Simulation summary

At the HSE06 level, polar Pca2₁ Hf<sub>0.5</sub>Zr<sub>0.5</sub>O<sub>2</sub> with cation-site fractions of 6.25% Ga and 6.25% Ta (0 GPa, Hf<sub>14</sub>Zr<sub>14</sub>Ga<sub>2</sub>Ta<sub>2</sub>O<sub>64</sub> quasirandom supercell, single configuration) (remark: not checked against measurements) shows a bulk modulus (Voigt–Reuss–Hill average) of 188 GPa and a shear modulus G (VRH) of 102 GPa.

At the HSE06 on r²SCAN geometries level, an O atom (bonded to 3 In and 1 Ga; to 2 In, 1 Ga and 1 Zn without the defect; 3.82 Å from the defect) at an O vacancy (charge 0; the missing O was bonded to 2 In and 1 Ga; nearest metals In at 1.6 Å, In at 1.8 Å, Ga at 2.8 Å, In at 3.2 Å and In at 3.9 Å) in amorphous In-Ga-Zn oxide (In:Ga:Zn = 4:1:1) (remark: such values missed their lab check; a learned potential made the glass; includes a lasting rearrangement of the glass) shows a C_Q(¹⁷O) of 2.67 MHz.

At the r²SCAN-D4//ωB97X-D3(BJ) level, the gas-phase abstraction Rh(C2H4)2(acac) + CH3 → Rh(CH3C(O)CHC(CH2)O)(C2H4)2 + CH4 (acac: acetylacetonate) (remark: the same calculation in ωB97M-V missed its lab check on transition metals' reaction enthalpies) shows an enthalpy change from reactants to products at 298 K of -48.5 kJ/mol.

According to r²SCAN+rVV10, a single Pt adatom on suspended graphene containing a triple vacancy (as adsorbed) (remark: this method missed its lab check) has a perpendicular distance from the mid-plane of the sheet of 0.01 Å.

At the transition-state theory on r²SCAN+rVV10 level, the reaction N-H* + MoOCl4 → N-MoOCl3* + HCl on AlN(0001) surface terminated by NH<sub>2</sub> on three quarters of the top Al and by NH<sub>3</sub> on the remaining quarter (A = 1.00 nm², P = 10 Pa) (remark: this method missed its lab check on sticking probabilities; an electron probably moves on adsorption; other bonds change too; the adsorbed by-product has given its proton to another atom; the adsorbed molecule is an ion; the polar slab has an unscreened field) shows a log10 of net reaction events per site per second at 150 °C, disregarding competing reactions of 0.4, a log10 of net reaction events per site per second at 250 °C, disregarding competing reactions of 0.1, a log10 of net reaction events per site per second at 350 °C, disregarding competing reactions of -0.1 and a log10 of net reaction events per site per second at 450 °C, disregarding competing reactions of -0.2.

At the r²SCAN + Boltzmann transport with a constant mean free path level, tetragonal BiLa<sub>2</sub>O<sub>2</sub> (I4/mmm, no. 139) (DFT-r2SCAN optimised crystal structure) (remark: not checked against measurements) shows a transverse orbital magnetoresistance ratio averaged over three axes for field times mean free path of 100 T nm of 0.69 %, a transverse orbital magnetoresistance ratio averaged over three axes for field times mean free path of 1000 T nm of 23 %, an orbital contribution to the longitudinal magnetoresistance at Bλ = 100 T nm, averaged over x, y and z of 0.27 % and an orbital contribution to the longitudinal magnetoresistance at Bλ = 1000 T nm, averaged over x, y and z of 4.9 %.

According to RPBE//r²SCAN+rVV10, the reaction Si-H* + AlMe2Cl → Si-AlMeCl* + CH4 (ligand exchange on a hydrogen-ended surface) on Si(100)-(2×1), with one H on each dimer atom (1.18 nm² cell) (remark: not checked against measurements) has an activation energy from the adsorbed state of 1.16 eV, an E<sub>TS</sub> relative to the separated reactants of 1.35 eV, a reverse energy barrier from the product state before desorption of 1.49 eV and an overall activation energy (maximum energy increase from any state to any later state, including desorption) of 1.35 eV.

According to RPBE, S substituting for Mo at the coincidence interface of tetragonal MoSi2(110) with Ti(0001) (one impurity atom per 0.71 nm², near-coincidence match of 4:9 surface cells, in-plane rotation 0.1°, misfit accommodated by straining the titanium 2.8% and 2.5%) (remark: the same calculation in r2SCAN missed its lab check; an idealized interface, with no sites tried inside the Ti; the conductor would break within itself first) has an effect of solute on work of separation, per solute atom, Rice-Wang (positive = cohesion-enhancing, negative = embrittling), MoSi<sub>2</sub>-side fracture surface carrying the solute of -1.37 eV.

At the CCSD(T)//PBE0-D3(BJ) level, the gas-phase reaction SnH3(iBu) → SnH2 + isobutane (remark: not checked against measurements) shows a reaction enthalpy change, ΔH<sub>rxn</sub> (298 K) of 52.0 kJ/mol.

According to HISS, Cl on O's site in amorphous In-Zn oxide (In:Zn = 1:3) (at an O site originally bonded to Zn at 1.98 Å, Zn at 2.03 Å, Zn at 2.04 Å, In at 2.06 Å, Fermi level at the conduction band minimum, against ½Cl2 and ½O2) (remark: a learned potential made the glass; not checked against measurements; one site in one model; the ion has left its site, so it's more like an interstitial near a neutral vacancy) has a formation energy at charge -1 of 2.97 eV.

According to a collision-limit estimate on ωB97M(2)//PBE0-D3(BJ), the gas-phase reaction GaH3(AsH3) → GaH3 + AsH3 (remark: not checked against measurements) has a log10 of the upper-bound first-order rate constant (s⁻¹) in the high-pressure limit at 200 °C of 11.8, a log10 of the upper-bound first-order rate constant (s⁻¹) in the high-pressure limit at 300 °C of 12.5 and a log10 of the upper-bound first-order rate constant (s⁻¹) in the high-pressure limit at 400 °C of 12.9.

According to r²SCAN+rVV10//rev-vdW-DF2, the MoBr<sub>4</sub>* + H* -> MoBr<sub>3</sub>* + HBr* step on the Si-terminated tetragonal MoSi<sub>2</sub>(112) slab (remark: the same calculation in rev-vdW-DF2 missed its lab check; only an estimate, as no saddle converged; further bonds break past the saddle) has an activation barrier from reactants adsorbed at infinite separation of 1.77 eV.

At the r²SCAN+rVV10//rev-vdW-DF2 level, the W(CH<sub>3</sub>)<sub>6</sub>* + H* -> W(CH<sub>3</sub>)<sub>5</sub>* + CH<sub>4</sub>* step on the Si-terminated tetragonal WSi<sub>2</sub>(112) slab (remark: the same calculation in rev-vdW-DF2 missed its lab check) shows an activation barrier from reactants adsorbed at infinite separation of 1.07 eV.

According to r²SCAN-D4//ωB97X-D3(BJ), the gas-phase dissociative electron attachment e⁻ + Nb(NtBu)(OH) → Nb(NtBu) + OH⁻ (remark: not checked against measurements; a ground state's spin is unsure) has a 0 K thermochemical limit for the reaction of 3.12 eV.

According to HSE06, the point defect P<sub>Ga</sub> in 3C-GaP (most favourable atomic arrangement for each defect charge) (remark: not checked against measurements) has a ΔE<sub>f</sub> (q = +2, E<sub>F</sub> = E<sub>VBM</sub>) at a hydrostatic volume change ΔV/V<sub>0</sub> = -1.5% of -18 meV, a ΔE<sub>f</sub> (q = +2, E<sub>F</sub> = E<sub>VBM</sub>) at a hydrostatic volume change ΔV/V<sub>0</sub> = +1.5% of 16 meV, a change in defect formation energy at -2% biaxial strain in the (001) plane, most favorable orientation, charge state +2, Fermi level at the VBM of 128 meV, a change in defect formation energy at +2% biaxial strain in the (001) plane, most favorable orientation, charge state +2, Fermi level at the VBM of 292 meV, a formation enthalpy change of the defect in charge state +2 with uniaxial loading along [110] to -1% strain, preferred orientation, Fermi energy at the valence-band edge of 113 meV and a formation enthalpy change of the defect in charge state +2 with uniaxial loading along [110] to +1% strain, preferred orientation, Fermi energy at the valence-band edge of 73 meV.

According to r²SCAN, the point defect F<sub>i</sub> in monoclinic ZnGaInO<sub>4</sub> (P2/m, no. 10) (cations ordered, energetically most favourable configuration at each charge) (remark: the supercell may bias an open shell's anisotropy; not checked against measurements) has a minimum principal component of the elastic dipole tensor for q = 0 (positive = expansive) of 7.1 eV, a P<sub>2</sub> (q = 0), elastic dipole tensor eigenvalue with P<sub>1</sub> ≤ P<sub>2</sub> ≤ P<sub>3</sub> (positive for expansion) of 13.1 eV and an elastic dipole tensor, max. principal value (q = 0, > 0 for expansion) of 14.3 eV.

According to HSE06, the point defect Al<sub>Sn</sub> in rutile SnO<sub>2</sub> (P4<sub>2</sub>/mnm, no. 136) (charge +1, spin 1, about C1 symmetry, nucleus: Sn with 6 O at 2.03 to 2.23 Å, 2.23 Å from the atom with the most spin) has a ∫(ρ↑ − ρ↓) dV over the atom's Voronoi cell of -0.006 electrons, a N<sub>s</sub>↑ − N<sub>s</sub>↓ in the atom's PAW sphere of -0.003 electrons, a local p-channel spin population (PAW-sphere projection) of -0.006 electrons, a d-orbital spin population in the atom's PAW sphere of -0.002 electrons and a f-electron spin density integrated over the atomic PAW sphere of 0.001 electrons.

At the r²SCAN+rVV10 level, monoclinic (P21/c) Hf<sub>0.5</sub>Zr<sub>0.5</sub>O<sub>2</sub> with V on 6.25% of cation sites and N on 3.12% of anion sites (0 GPa, Hf<sub>15</sub>Zr<sub>15</sub>V<sub>2</sub>O<sub>62</sub>N<sub>2</sub> quasirandom supercell, single configuration) shows a mean static dielectric constant at fixed strain of 19.4, a lowest eigenvalue of the clamped static dielectric tensor of 16.4, a middle eigenvalue of the static dielectric tensor at fixed strain of 20.8 and a largest principal static ε<sub>r</sub> at constant strain of 21.0.

According to ωB97M-V//ωB97X-D3(BJ), gaseous TaEtCl (name: chloro(ethyl)tantalum) (remark: a ground state's spin is unsure) has a Ta 6s character of the excess-electron orbital in the relaxed anion of 57 %, a Ta 5d character of the excess-electron orbital in the relaxed anion of 34 %, a fraction of the relaxed anion's excess-electron orbital outside the occupied free-atom shells of 6 % and an rms radius of the added electron's orbital at the anion equilibrium geometry of 2.2 Å.

According to r²SCAN on r²SCAN+rVV10 geometries, a C atom (bonded to 2 F and C, and to 2 Mo of the surface) of intact adsorbed hexafluorobutadiene on pristine Mo(110) (0.89 nm⁻² coverage) (remark: at best metastable, as a reacted form is lower) has a Bader charge on C in the ground state of 0.62 e, a QTAIM charge of C in the presence of the core hole, including the hole's charge of -0.11 e and a change in adsorbate Bader electron population from the ground state to the core-hole state (overestimates electron transfer) of 0.81.

At the r²SCAN+rVV10 level, SnEt4 adsorbed on hydroxylated α-Al2O3(0001), with 15.3 bridging OH per nm² (molecular adsorption, coverage 0.73 nm⁻²) shows a surface preparation energy (distortion to the adsorption geometry) of 0.01 eV, an energy cost of distorting the adsorbate from its free geometry to its adsorbed geometry of 0.07 eV, an interaction term of the adsorption energy, with adsorbate and surface in their deformed geometries of -0.85 eV and a non-local van der Waals contribution to the adsorption energy of -0.52 eV.

At the RPBE + transition-state theory with r²SCAN vibrations level, Si–vacancy pair on the Hf sublattice in tetragonal Hf<sub>2</sub>Si (I4/mcm, no. 140) (remark: the same calculation in r2SCAN missed its lab check on diffusion in compounds) shows a log10 D<sub>d</sub> ∥ c (defect diffusivity in cm²/s, T = 300 °C) of -17.5.

At the r²SCAN level, a Zn atom (bonded to 5 O; to 4 O without the defect; 3.04 Å from the defect) at interstitial H (charge -1; as a hydroxyl; nearest metals Ga at 2.5 Å, Ga at 2.6 Å, Zn at 2.7 Å, Zn at 2.7 Å and Zn at 3.0 Å) in In-Ga-Zn oxide (amorphous, 2:1:2 metal atomic ratio) (remark: not checked against measurements; a learned potential made the glass; it may ionize in a larger cell; metals trap two of the electrons, and in HSE06 such forms are almost never as stable as charge +1; includes a lasting rearrangement of the glass; without the cell's charged background, about 0.2 eV higher per unit of positive charge; with the core hole its sign may differ) shows an initial-state contribution to the Zn 1s binding energy shift from the average over Zn atoms in the defect-free film of -0.31 eV and an initial-state Zn 1s core-level binding energy shift relative to the same atom in the defect-free structure of -0.32 eV.

At the ωB97M-V//ωB97X-D3(BJ) level, the gas-phase dissociation ZrCl3(NHtBu) → ZrCl2(NHtBu) + Cl (remark: not checked against measurements) shows a ΔE<sub>diss</sub>(0 K) of 5.01 eV.

At the r²SCAN with semicore states level, an O atom (bonded to 2 In and 1 Zn at 2.05 to 2.16 Å) in amorphous In-Ga-Zn oxide (In:Ga:Zn = 5:1:3) (defect-free, quenched sample 1) (remark: such values missed their lab check; a learned potential made the glass; the sign means little, as η is near 1) shows a C_Q(¹⁷O) of 3.95 MHz.

At the HSE06 level, missing O atom with F added, near the boundary of amorphous HfO<sub>2</sub> on amorphous InGaZnO<sub>4</sub> (a-InGaZnO<sub>4</sub> side of interface 1, d = 1.0 Å) (remark: one site in one model; includes a wider rearrangement of the stack; a lower structure may be missing; not checked against measurements) shows an E<sub>b</sub>(F) at E<sub>F</sub> = E<sub>V</sub> of a-InGaZnO<sub>4</sub> (vs. free F atom, E<sub>b</sub> > 0 means bound) of 1.75 eV, a binding energy of F relative to a free F atom (positive if bound), Fermi level at midgap of amorphous InGaZnO<sub>4</sub> of 3.06 eV and an E<sub>bind</sub> of F (isolated-atom reference, positive = stable against loss of the atom), E<sub>F</sub> at the amorphous InGaZnO<sub>4</sub> CBM of 4.37 eV.

At the PBE0-D3(BJ)//ωB97X-D3(BJ) level, gaseous Rh(OMe)3 (name: trimethoxorhodium) (remark: not checked against measurements) shows a first vertical ionization energy of 8.33 eV, a first adiabatic ionization energy of 7.90 eV, a vertical electron affinity of 0.68 eV, an adiabatic electron affinity (EA_a) of 1.80 eV and a vertical detachment energy (VDE) of the anion of 2.48 eV.

At the r²SCAN level, the Mg<sub>Si</sub>–Si<sub>N</sub> pair in beta-Si<sub>3</sub>N<sub>4</sub> (charge -2, C1 but nearly Cs symmetry, local vibrational mode: the 4th highest of 4 found about its light atoms, mostly of atoms other than the defect's Mg, in a phonon gap) (remark: its lab check passed, but had no case like this; further local modes may be missing) shows a mode frequency (harmonic) of 817 cm-1 and a harmonic vibrational wavenumber after ²⁴Mg → ²⁶Mg substitution of the defect Mg atom of 817 cm-1.

According to PBEsol, Sb on Ge's site in rutile GeO2 (P42/mnm) (charge +1) has an on-site IFC of Sb (softest axis) of 31.7 eV/Å², an intermediate principal value of the onsite force-constant tensor Φ<sub>ii</sub> of the antimony atom of 36.9 eV/Å² and an on-site IFC of Sb (stiffest axis) of 51.9 eV/Å².

According to LAK on r²SCAN geometries, an In atom (neighbours O at 2.08, 2.15, 2.19, 2.23, 2.30 and 2.32 Å; nearest metal Ga at 3.17 Å; 4.19 Å from the defect) at an O vacancy (charge +1; the missing O was bonded to 1 In and 2 Zn; nearest metals Zn at 1.8 Å, In at 1.8 Å, Zn at 1.9 Å, Ga at 3.5 Å and Ga at 3.7 Å) in In-Ga-Zn oxide (amorphous, 1:2:1 metal atomic ratio) (remark: a learned potential made the glass; this form is never the stable one in HSE06) has a N<sub>s</sub>↑ − N<sub>s</sub>↓ in the atom's PAW sphere of 0.005 electrons, a l = 1 projected spin population in the atom's PAW augmentation sphere of 0.002 electrons and a d-orbital spin population in the atom's PAW sphere of 0.001 electrons.

According to PW6B95-D3(BJ)//ωB97X-D3(BJ), the gas-phase reaction HfCl4 + Si(OOH)(OSiH3)3 → Hf(OOSi(OSiH3)3)Cl3 + HCl (second reactant: a molecular model of a hydroperoxide; surface modeled: silica) (remark: not checked against measurements; the new group bends back onto the metal, which a surface may not allow) has an enthalpy change from reactants to products at 298 K of -41.0 kJ/mol.

According to HSE06, a missing gallium atom with 3 added H near the interface of amorphous Al<sub>2</sub>O<sub>3</sub> on amorphous InGa<sub>3</sub>Zn<sub>2</sub>O<sub>8</sub> (a-InGa<sub>3</sub>Zn<sub>2</sub>O<sub>8</sub> side of interface 1, d = 2.2 Å) (remark: one site in one model) has a net magnetic moment (spin only) in charge state +1 of 1 μB and a maximum Hirshfeld spin moment on a single atom (O), charge state +1 of 0.59 μB.